Calculations on the aqueous cleavage of the Si-N bond of Si(CH3)3-NHSiH3 (a cluster model of SiCN) by H3PO4 with H3O⁺ (3 further explicit waters, etchant at 1 mol/L, its parts already together, direct path with no adduct) with r²SCAN-D4/SMD//B3LYP-D4 (remark: this method missed its lab check) yield a G(reactant complex) − G(separated reactants) at 25 °C of -5.1 kJ/mol, a transition-state free energy relative to infinitely separated reactants at 25 °C (Si–O bond forms as Si–N bond breaks, with H transfer) of 24.6 kJ/mol and a ΔG of the product complex vs. separated reactants (25 °C) of -58.6 kJ/mol.

Calculations on aqueous-phase oxidation of the Si-Si bond of SiF3-Si(SiH3)2GeH3 (SiGe cluster model) by HO2⁻ (stepwise oxidation mechanism, 3 additional explicit waters, etchant concentration 1 mol/L) with ωB97M-V/C-PCM//B3LYP-D4 (remark: this method missed its lab check) yield a G(reactant complex) − G(separated reactants) at 25 °C of 18.9 kJ/mol, a Gibbs free energy of the intermediate (adduct) relative to the separated reactants at 25 °C of -63.4 kJ/mol, a G_rel of TS2 (Si–O formation + Si–Si scission + O–O scission + H transfer, 25 °C, zero at isolated reactants) of -25.6 kJ/mol and a ΔG of the product complex vs. separated reactants (25 °C) of -580.1 kJ/mol.